Formula & Symmetry & Functional & Result \\
\hline
Ti4TaC4 & I4/m & DFT-r2SCAN & atomic volume 11.4 Å3/atom \\
rhombohedral SnAlW3Nb3 & R3 & PET-OMAD-S (machine-learned potential) & lowest optical phonon frequency at Γ (imaginary shown as negative) 88.23 cm⁻¹ \\